Calculated properties

## clean Si(001)-2×1, strained by +3.0% in its plane, reaction AsH3(g) → AsH2* + H* (dissociative adsorption) at the two atoms of one dimer (bare Si and bare Si), 2.51 nm² cell
r²SCAN+rVV10 results
remark: this method missed its lab check on barriers
forward reaction barrier from the adsorbed state: 0.53 eV
apparent activation energy (TS relative to the separated reactants): -0.47 eV
reverse activation barrier Ea(rev): 2.12 eV

## a-SiO2 slab with 4.1 surface OH per nm², reaction OH* + Si(nBu)(OH)3 → C4H11O3Si* + H2O (Si(nBu)(OH)3 = butyltrihydroxysilane), in-plane cell area 1.45 nm²
optB88-vdW//r²SCAN+rVV10 results
remark: r2SCAN+rVV10 missed its lab check on barriers; one patch of a glass that a learned potential made; the adsorbed and transition states count from slightly different forms of the surface; the reference surface relaxed to a lower form; the slab has a lower form
transition-state energy relative to the adsorbed state: 1.51 eV

## β-Si3N4(0001) with 6.0 OH and 6.0 NH per nm², carrying the product of Ru(dmbd)(CO)3 → Ru(dmbd)(CO)2* + CO, reaction Ru(dmbd)(CO)2* + H2 → Ru(dmbd)(CO)2(H2) (which leaves the surface), in-plane cell area 1.50 nm²
rev-vdW-DF2//r²SCAN+rVV10 results
remark: not checked against measurements; the saddle may be that of another motion; the slab has a lower form
transition-state energy relative to the adsorbed state: 0.45 eV
apparent barrier (transition state vs. separated reactants): 0.37 eV

## Ru(0001) with 8.9 F per nm² on its terrace, etch step *RuF3 + *F → RuF4(g) (the Ru is an adatom, and takes F from the terrace), 1.01 nm² cell
r²SCAN+rVV10 results
remark: not checked against measurements; the path was followed in a higher electronic state
energy barrier from the start of the reaction path: 0.07 eV
reverse activation barrier relative to the adsorbed products: 0.68 eV

## bare W(110), reaction [C5H7O2]* + WCl5 → Cl* + [C5H7O2]WCl4* at a full inhibitor layer of acetylacetone (enol) (bound by Hacac → C5H7O2* + ½ H2; 2.7 per nm²), 1.48 nm² cell
rev-vdW-DF2//r²SCAN+rVV10 results
remark: not checked against measurements; from a constrained structure, not a true saddle; the adsorbed precursor is ionized, so this holds only at about one per cell; the top may be a constrained point on the way into the layer
transition-state energy relative to the adsorbed state: 1.00 eV

## hydrogen-terminated Si(001)-2×1 surface with one phosphorus atom just beneath the reaction site, reaction PH3(g) + H* → PH2* + H2(g) (exchange with a surface group; the two bonds swap partners) at a surface Si atom, in-plane supercell area 2.36 nm²
HSE06-D3(BJ)//r²SCAN+rVV10 results
remark: not checked against measurements; its electronic state is in doubt
forward reaction barrier from the adsorbed state: 2.13 eV
apparent activation energy (TS relative to the separated reactants): 1.80 eV
Ea,rev (from adsorbed products): 2.22 eV
overall kinetic barrier for reaction and desorption (largest cumulative climb between any state and a later one): 2.13 eV

## hydroxylated monoclinic HfO2(-111) with 2.3 terminal and 2.3 bridging OH/nm², reaction O-Hf(NMe2)3* + H2O → O-Hf(NMe2)2(OH)* + HNMe2 (co-reactant's ligand exchange; following O-H* + Hf(NMe2)4 → O-Hf(NMe2)3* + HNMe2; the grafted Hf is bonded to two O of the surface), in-plane supercell area 1.31 nm²
r²SCAN+rVV10 results
remark: this method missed its lab check on barriers; the barrier may be largely the molecule's release from another site
forward reaction barrier from the adsorbed state: 1.46 eV
apparent activation energy (TS relative to the separated reactants): 0.10 eV
Ea,rev (from adsorbed products): 1.05 eV

## H/Si(001)-(2×1), H-covered everywhere but the reaction site, reaction SiHCl3(g) → SiHCl2* + Cl* (dissociative adsorption) at the two atoms of one dimer (bare Ge and bare Ge), in-plane supercell area 2.36 nm²
RPBE//r²SCAN+rVV10 results
remark: r2SCAN+rVV10 missed its lab check on barriers
forward reaction barrier from the adsorbed state: 0.50 eV
apparent activation energy (TS relative to the separated reactants): 0.65 eV
reverse activation barrier Ea(rev): 1.33 eV
overall energy barrier (largest rise from any state to a later one): 0.65 eV

## a-Al2O3 slab with 7.2 surface OH per nm², reaction C4H11OSi* + H* → C4H12OSi at a full inhibitor layer of butylsilane (bound by SiH3(nBu) + H* → SiC4H11* + H2; 2.7 per nm²), in-plane cell area 1.11 nm²
HSE06-D3(BJ)//r²SCAN+rVV10 results
remark: r2SCAN+rVV10 missed its lab check on layers' densities and losses; one patch of a glass that a learned potential made; the reference surface relaxed to a lower form; the slab has a lower form
kinetic barrier: 0.49 eV
reaction energy with products adsorbed: 0.38 eV
E_rxn, separated final state: 1.87 eV
product desorption energy: 1.48 eV

## 4H-SiC(000-1), with one H on each top C atom, etch step (*Si)3CH + H2O(g) → (*Si)3C(OH) + H2(g) (H2O replacing H), 0.98 nm² cell
RPBE//r²SCAN+rVV10 results
remark: r2SCAN+rVV10 missed its lab check on barriers; a lower path may exist; on the hexagonally stacked one of this polytype's two terraces
ΔE‡ relative to the adsorbed reactants: 4.51 eV
E(TS) − E(separated reactants): 4.57 eV
Ea,rev (from adsorbed products): 2.99 eV
overall barrier height (greatest energy of any state above any preceding one, desorption steps included): 4.57 eV